## H-terminated Si(001)-(2×1) except at the reaction site, reaction C2H4(g) → C2H4* (addition to dangling bonds; one C atom bonds to each site) at the two atoms of one dimer (bare Si and bare Si), lateral cell area of 2.36 nm²
r2SCAN+rVV10 results
remark: not checked against measurements
adsorption energy before reaction (negative if bound): -0.67 eV
reaction energy (from the separated reactants to the product): -2.42 eV

## non-crystalline In–Ga–Zn oxide with [In]:[Ga]:[Zn] = 1:1:2, O atom (bonded to 1 In, 1 Ga and 1 Zn; 3.07 Å from the defect) at an O vacancy holding two H (charge +2; as one H on metal and a hydroxyl; the missing O was bonded to 3 In and 1 Zn; nearest metals Zn at 1.9 Å, In at 2.0 Å, In at 2.3 Å, In at 2.9 Å and Zn at 3.7 Å)
HSE06 on r2SCAN geometries results
remark: such values missed their lab check; a learned potential made the glass
quadrupole coupling C_Q of ¹⁷O: 6.14 MHz

## IrO2 (P4_2/mnm), Ru_O
optB86b-vdW on r2SCAN geometries results
remark: not checked against measurements
solution energy (against bulk Ru and O2): 6.64 eV

## polar o-ZrO2 with 3.12% of the cations replaced by Ba and 1.56% of the O sites left vacant as compensation, (111) epitaxial film, biaxial strain of +2%, alloy modelled by one Zr31BaO63 SQS, spatially uniform switching by oxygen transit through the metal planes, via Pbcm
r2SCAN results
remark: the same calculation in r2SCAN+rVV10 missed its lab check; real films switch at far lower fields
intrinsic coercive field from the path's steepest slope (forward): 15.9 MV/cm
intrinsic coercive field from the path's steepest slope (backward): 14.3 MV/cm

## alpha-cristobalite SiO2 (101) surface carrying 4.9 × 10¹⁴ single silanols/cm², band of the Si-O stretch of O bonded to Hf and Si (mixed with the Hf-O stretch of O bonded to Hf and Si; one mode per cell) at the reacting site after the step O-H* + HfBr4 → O-HfBr3* + HBr, A_cell = 1.6 nm²
PBEsol results
remark: such values missed their lab check in r2SCAN+rVV10; the product may have lower forms
harmonic wavenumber: 1004 cm-1

## SiH2I2 on the (111) surface of molybdenum
rev-vdW-DF2 results
remark: this method missed its lab check; some starts fell apart, so it may be short-lived
adsorption energy (negative if bound): -1.27 eV
formation energy (against HI(g), SiH4(g) and H2(g)): -2.61 eV

## underdense amorphous InGaZnO4 of density 5.53 g/cm³, O atom (bonded to 2 Ga and 1 Zn at 1.82 to 2.01 Å), undefected host, quenched structure no. 7
LAK on r2SCAN geometries results
remark: such values missed their lab check; a learned potential made the glass
quadrupole coupling C_Q of ¹⁷O: 5.36 MHz

## gas-phase dissociative electron attachment e⁻ + Nb(NMe2)4 → Nb(NMe2)3 + NMe2⁻
ωB97M-V//ωB97X-D3(BJ) results
remark: not checked against measurements
thermochemical threshold energy at 0 K: 3.11 eV

## CH4 adsorbed on amorphous Al2O3 with 7.2 F per nm², adsorbed without dissociation, 0.90/nm²
r2SCAN+rVV10 results
remark: one small patch, and a learned potential made the glass; the surface is metastable, as it has a lower form
deformation energy of the surface: 0.04 eV
deformation energy of the adsorbate: 0.02 eV
interaction energy of the deformed adsorbate and surface: -0.34 eV
nonlocal dispersion term of the adsorption energy: -0.11 eV
zero-point energy change on adsorption: 0.05 eV
highest harmonic wavenumber of the adsorbate: 3172 cm-1

## polar o-phase ZrO2:Ce (12.5% of cations) with the Ce atoms clustered on neighbouring sites, fully relaxed Zr28Ce4O64 supercell
PBEsol results
remark: not checked against measurements
mean optical permittivity: 5.82

## non-crystalline In–Ga–Zn oxide with [In]:[Ga]:[Zn] = 2:1:1, In atom (bonded to 5 O and 1 H; to 5 O without the defect; 1.95 Å from the defect) at an O vacancy holding one H (charge -1; as H on metal; the missing O was bonded to 1 In and 2 Ga; nearest metals Ga at 1.9 Å, In at 2.0 Å, Ga at 2.7 Å, Zn at 3.1 Å and Zn at 3.3 Å)
r2SCAN results
remark: such values missed their lab check, which had only other elements; a learned potential made the glass; it may ionize in a larger cell; metals trap two of the electrons, and in HSE06 such forms are almost never as stable as charge +1
quadrupole coupling C_Q of ¹¹⁵In: 154 MHz
field-gradient asymmetry η: 0.61

## polar o-ZrO2 with 3.12% of the cations replaced by Sr and 1.56% of the O sites left vacant as compensation, (001) epitaxial film, biaxial strain of -2%, alloy modelled by one Zr31SrO63 SQS, spatially uniform switching by oxygen transit through the metal planes, via Pbcm
r2SCAN+rVV10 results
remark: this method missed its lab check; real films switch at far lower fields
intrinsic coercive field from the path's steepest slope (forward): 15.4 MV/cm
intrinsic coercive field from the path's steepest slope (backward): 17.3 MV/cm

## pristine Ru(0001) compared to a-SiO2 with a surface OH density of 4.1 per nm², initial uptake of RuO4 after the inhibitor (dimethylamino)trimethylsilane (100 Pa; a full layer wherever it stays), precursor pressure of 10 Pa
transition-state theory on r2SCAN+rVV10 (no better than guessing on published processes) results
remark: this method missed its lab check on sticking probabilities; first steps on ideal surfaces, not a film's selectivity; one patch of a glass that a learned potential made; the slab has a lower form; this approach missed its lab check on selectivity; uptake on Ru(0001) may be too high; uptake on SiO2 may be too high
log10 of the uptake rate on Ru(0001) over that on SiO2 (150 °C): 13.4
log10 of the uptake rate on Ru(0001) over that on SiO2 (250 °C): 11.5

## aqueous process that converts H2O + In(OH)2(NHIn(OH)2(H2O))(H2O) to In(OH)2(NH2)(H2O) + In(OH)3(H2O), un-ionized molecules at 1 M in pure water, without explicit solvation
r2SCAN-D4/SMD//B3LYP-D4 results
remark: checked against only a few measurements
Gibbs energy of reaction at 25 °C: -3.0 kJ/mol

## adsorbed SiN on Al-terminated θ-CuAl2(001)
RPBE//rev-vdW-DF2 results
remark: the same calculation in rev-vdW-DF2 missed its lab check
formation energy (against NH3(g), SiH4(g) and H2(g)): 0.36 eV

## bare RuAl(110), Cl atom (bonded to Al and 2 Ru of the surface) of reacted SiHCl3 (split into Cl2Si (on Ru), H (on Ru) and Cl (on Al and Ru)), coverage 1.00 per nm²
r2SCAN ΔSCF on r2SCAN+rVV10 geometries results
remark: its lab check passed, but had no case like this; other products may be lower
core-level Cl 2p3/2 binding energy (from the Fermi level, calibrated to one measured line): 198.84 eV

## gas-phase reaction SbH2F → SbH + HF
ωB97M-V//PBE0-D3(BJ) results
remark: not checked against measurements
reaction enthalpy at 298 K: 120.1 kJ/mol
Gibbs energy of reaction at 298 K and 1 bar: 85 kJ/mol
Gibbs energy of reaction at 500 K and 1 bar: 60 kJ/mol
Gibbs energy of reaction at 700 K and 1 bar: 35 kJ/mol

## F/AlN(0001) at θ = 0.75 F per surface Al, surface Al atom (bonded to 3 N and F; 1.9 Å below the adsorbate-free surface's top heavy atom; one of 2 alike) beside reacted SiCl4 (split into Cl3Si (on F) and Cl (on Al)), 1.00 nm⁻² coverage
r2SCAN on r2SCAN+rVV10 geometries results
remark: the slab has an unscreened polarization field; other products may be lower
Bader charge of Al (ground state): 2.42 e
Bader charge of Al (with the core hole, counting its charge): 2.73 e
range of the initial-state Al 2p3/2 shifts over the like atoms (highest less lowest): 0.08 eV

## unsupported (110) nanosheet comprising 5 cationic layers of c-HfO2 (Fm-3m), unpassivated, symmetry enforced
r2SCAN+rVV10 results
remark: not checked against measurements; keeps its phase only while its symmetry is held
mean cation Bader charge in cation layer 1 (counted from the surface, mean of both faces): 2.61 e
mean cation Bader charge in cation layer 2 (counted from the surface, mean of both faces): 2.69 e
mean cation Bader charge in cation layer 3 (counted from the surface, mean of both faces): 2.70 e

## clean W(110) surface, reaction Mo(CO)6 → Mo(CO)5* + CO* at a full inhibitor layer of trichloro(propyl)silane (bound by Si(nPr)Cl3 → SiC3H7* + 3 Cl*; 1.3 per nm²), less one molecule per cell,, 1.48 nm² supercell, gas pressure 10 Pa
transition-state theory on r2SCAN+rVV10 results
remark: not checked against measurements; from a constrained structure, not a true saddle; with estimated vibrations
log10 of the net rate per site in s⁻¹, ignoring competing reactions (150 °C): 4.2
log10 of the net rate per site in s⁻¹, ignoring competing reactions (250 °C): 4.1
log10 of the net rate per site in s⁻¹, ignoring competing reactions (350 °C): 3.8

## the gas-phase dissociative electron attachment e⁻ + InMe2F → InMeF + CH3⁻
PBE0-D3(BJ)//ωB97X-D3(BJ) results
remark: not checked against measurements
thermochemical threshold energy at 0 K: 2.63 eV

## polar o-HfO2 with 6.25% of the cations replaced by Y and 1.56% of the O sites left vacant as compensation, cell and ions relaxed to zero stress, single Hf30Y2O63 SQS cell
r2SCAN+rVV10 results
effective coordination number of Y: 6.4
mean bond length of Y: 2.254 Å
effective coordination number of Hf: 6.7
mean bond length of Hf: 2.129 Å
effective coordination number of O: 3.4
mean bond length of O: 2.133 Å

## clean Si(001)-2×1 with a single C atom at the nearest non-bonded equivalent surface site, reaction AsH3(g) → AsH2* + H* (dissociative adsorption) at the two atoms of one dimer (bare Si and bare Si), lateral cell area of 2.36 nm²
transition-state theory on RPBE//r2SCAN+rVV10 results
remark: r2SCAN+rVV10 missed its lab check on barriers
log10 of the rate constant of crossing the barrier in s⁻¹ (from the adsorbed state, 800 °C): 10.5
log10 of the rate constant of crossing the barrier in s⁻¹ (from the adsorbed state, 1000 °C): 10.9

## amorphous In-Ga-Zn oxide (In:Ga:Zn = 5:1:3), O atom (of a hydroxyl; neighbours Ga at 1.90 Å (which has 4 O), Zn at 1.99 Å (4 O); H at 0.966 Å; 0.97 Å from the defect) at interstitial H (charge +1; as a hydroxyl; nearest metals Ga at 2.4 Å, Zn at 2.5 Å, Zn at 2.6 Å, Zn at 3.1 Å and Ga at 3.2 Å), 1 eV broadening, energy scale calibrated to ZnO's measured peak
r2SCAN with a full core hole results
remark: not checked against measurements; a learned potential made the glass; includes a lasting rearrangement of the glass
peak cross-section of the O K-edge absorption (1st of 3 peaks): 1.43 Mb
peak cross-section of the O K-edge absorption (2nd of 3 peaks): 0.86 Mb
peak cross-section of the O K-edge absorption (3rd of 3 peaks): 0.45 Mb

## dissociative electron ionisation of an isolated ZnBrI molecule into ZnI⁺, atomic bromine and 2 outgoing electrons
ωB97M-V//ωB97X-D3(BJ) results
remark: not checked against measurements
thermochemical threshold energy at 0 K: 12.02 eV

## V_O defect in amorphous In-Ga-Zn oxide, In/Ga/Zn = 1/3/2, 168-atom model no. 8
HSE06 (relaxed in HSE06) + transition-state theory with r2SCAN prefactors results
remark: a learned potential made the glass; not checked against measurements
log10 of the defect's diffusivity in cm²/s (charge +2, at 100 °C): -22.2
log10 of the defect's diffusivity in cm²/s (charge +2, at 200 °C): -17.7
log10 of the defect's diffusivity in cm²/s (charge +2, at 300 °C): -14.8
log10 of the defect's diffusivity in cm²/s (charge +2, at 400 °C): -12.9

## AlCu(310) slab (C2/m), outer planes as cut: Cu/Cu/Al/Al at depths of 0.0/0.3/0.6/0.7 Å, axes: 12.1 × 4.1 × 6.9 Å
RPBE//rev-vdW-DF2 results
remark: not checked against measurements
surface energy (at mid-range chemical potentials): 1.27 J/m2

## heavily beryllium-doped GaN (P63mc, 6.25% of the gallium replaced, 2.7×10²¹ dopant atoms/cm³), neutral dopants in a periodic supercell, undoped r2SCAN lattice parameters, without SOC
LAK on r2SCAN geometries results
remark: not checked against measurements
Fermi level below the valence band edge (undoped host with as many holes in rigid bands): 0.266 eV
density of states at the Fermi level (undoped host with as many holes in rigid bands): 1.6e+22 per eV per cm³

## free-standing (110) slab of tetragonal (P42/nmc) ZrO2 with 2 cation layers, symmetry-restricted bare slab, Miller indices for a 3.6 × 3.6 × 5.2 Å cell
r2SCAN+rVV10 results
remark: not checked against measurements; keeps its phase only while its symmetry is held
mean bond length of O bound to 2 cations (at the surface): 2.02 Å
mean Bader charge of O bound to 2 cations (at the surface): -1.24 e

## otherwise clean Si(001)-2×1 with one P atom at the nearest like top-layer site not bonded to the site, reaction Cl* + H* → HCl(g) (recombinative desorption) at the two atoms of one dimer (Si-Cl and Si-H), lateral cell area of 2.36 nm²
HSE06-D3(BJ)//r2SCAN+rVV10 results
remark: r2SCAN+rVV10 missed its lab check on barriers; no saddle was found
activation barrier: 2.88 eV

## amorphous ZrO2 on amorphous Al2O3, O atom (bonded to 2 Al at 1.87 to 1.89 Å and 2 Zr at 2.19 to 2.21 Å; 0.4 Å into the amorphous ZrO2 from the interface) in a stack
r2SCAN ΔSCF on HSE06 geometries results
remark: atoms' shifts narrowly missed their lab check; one small model of the interface
core-level O 1s binding-energy shift (relative to the mean line inside the amorphous ZrO2): 0.59 eV

## CoSi(100) slab with Co/Si termination and a CH3C adsorbate layer, lateral cell area: 1.17 nm²
rev-vdW-DF2 results
remark: the surface itself rearranges
work function (8.5 per nm²): 3.61 eV
mean Bader charge per adsorbate (8.5 per nm²): -1.25 e
work function (10.2 per nm²): 3.56 eV
mean Bader charge per adsorbate (10.2 per nm²): -1.44 e